First-principles data

CH<sub>3</sub>-functionalized α-cristobalite SiO<sub>2</sub>(101) with 4.9 Si–CH<sub>3</sub> sites/nm², C atom (in C4F6; bonded to 2 C and F) of reacted hexafluorobutadiene (turned into C5H3F6 (with CH3 from the slab, on Si)), coverage 0.61 per nm² by r2SCAN+rVV10 (remark: other products may be lower) → shortest bond length C-C 1.33 Å, longest bond length C-C 1.49 Å, bond length C-F 1.35 Å, height above the adsorbate-free surface's top heavy atom 0.2 Å